r2SCAN meta-GGA run on Sn5Cu6 [C2/c] finished: thermal expansion at 300 K (a) = 17.0 ppm/K, thermal expansion at 300 K (b) = 17.1 ppm/K, thermal expansion at 300 K (c) = 21.0 ppm/K [experimental value: linear thermal expansion coefficient = 16.3 10⁻⁶/K (η, monoclinic, 298 to 333 K)]
r2SCAN meta-GGA run on AgCuCdSiS4 [I-4] finished: thermal expansion at 300 K (a) = 6.6 ppm/K, thermal expansion at 300 K (b) = 6.6 ppm/K, thermal expansion at 300 K (c) = 10.9 ppm/K
r2SCAN meta-GGA run on stannite Cu2CdSnS4 [I-42m] finished: thermal expansion at 300 K (a) = 10.9 ppm/K, thermal expansion at 300 K (b) = 10.9 ppm/K, thermal expansion at 300 K (c) = 6.7 ppm/K
r2SCAN meta-GGA run on Al2Fe3Si4 [Cmcm] finished: thermal expansion at 300 K (a) = 4.6 ppm/K, thermal expansion at 300 K (b) = 10.2 ppm/K, thermal expansion at 300 K (c) = 10.5 ppm/K